At the r2SCAN level, Al3B4CGaN7 (P1) (middle impurity pair) shows a shortest distance between the two C atoms of 1.725 Å.
According to r2SCAN, CNb4O8Sr2Ta (Imma) (small pair separation) has a shortest distance between the two C atoms of 2.921 Å.